When cation-deficient wurtzite Al$_{0.75}$Sc$_{0.25}$N with 2.08% of cation sites vacant to compensate O on 6.25% of anion sites ((0001) film, biaxial strain ε = -2%, one Al$_{35}$Sc$_{12}$N$_{45}$O$_{3}$ quasirandom cell, no domain walls) is calculated with r²SCAN+rVV10 (remark: this method missed its lab check), the effective thin-film piezoelectric coefficient d$_{33}$,f (substrate-clamped, along the surface normal) is 5.23 pm/V.

When a Pca2_1 HfO$_{2}$ (001) slab in vacuum (6 cation layers) (polar axis c, 1×2 cell, with 2 × (OH⁻ added on the positive face and H⁺ added on the negative face), doped with 1 Nb for Hf and 1 N for O per 52 Å² cell, dopants in the outermost cation layer at the polarization's positive face) is calculated with r²SCAN+rVV10 (remark: not checked against measurements; includes a lasting rearrangement of the host), the shortest niobium–nitrogen distance is 2.25 Å and the average change in bond vectors far from the dopants is 0.02 Å.

When tetragonal (P42/nmc) Hf0.5Zr0.5O2 with Y on 12.5% of the cation sites and Ta on 12.5% of the cation sites (stress-free, one quasi-random Hf12Zr12Y4Ta4O64 cell) is calculated with HSE (remark: not checked against measurements), the short lattice constant of the pseudocubic cell is 5.098 Å, the intermediate pseudocubic lattice parameter is 5.109 Å and the largest pseudocubic lattice parameter is 5.193 Å.

When the aqueous reaction H2O + SiCl(OH)3 → HCl + Si(OH)4 (undissociated molecules at 1 mol/L in pure water, no explicit solvent) is calculated with DLPNO-CCSD(T)/CBS//B3LYP-D4 plus ωB97M-V/SMD solvation (remark: checked against only a few measurements), the Δ$_{r}$G(25 °C) is -10.3 kJ/mol.

When the vapor-phase ligand metathesis of RuF5 with SiH2Cl2 giving RuClF4 and SiH2ClF is calculated with ωB97X-D3(BJ), the new Ru–Cl bond length in the first product is 2.14 Å, the Ru–Cl Mayer bond order in the first product (new bond) is 1.23, the partial atomic charge (Hirshfeld) on Ru in product 1 is 0.91 e, the Si-F bond length in the second product (bond formed by the reaction) is 1.59 Å, the Mayer bond order (MBO) of the newly formed Si–F bond in the second product is 1.11 and the Hirshfeld charge of the silicon atom in the second product is 0.44 e.

When BCl$_{3}$/Mo(110) is calculated with detailed balance with unit sticking on r²SCAN+rVV10//rev-vdW-DF2 (remark: the same calculation in rev-vdW-DF2 missed its lab check on binding energies), the log10 k$_{des}$(200 °C) in s⁻¹ is -8.2, the log10 k$_{des}$(300 °C) in s⁻¹ is -4.0 and the log10 k$_{des}$(400 °C) in s⁻¹ is -1.0.

We ran RPBE//rev-vdW-DF2 on AlH3(N(CH3)3) adsorbed on Al/Ni-terminated NiAl(110) precovered with 12.8 Al per nm² (0.94 nm² surface supercell) (remark: the same calculation in rev-vdW-DF2 missed its lab check on clean surfaces) and found that its adsorption energy (negative values indicate binding) is -0.41 eV and its adsorption energy relative to that on the clean surface (positive = destabilized) is 0.64 eV.

When substitutional N at the O site in a-InGaZnO with In:Ga:Zn = 3:2:1 (charge 0, with N bonded to Ga at 1.91 Å, Ga at 1.94 Å, In at 2.22 Å, In at 2.36 Å) is calculated with r²SCAN (remark: a learned potential made the glass), the Bader effective charge of that N is -1.26 e.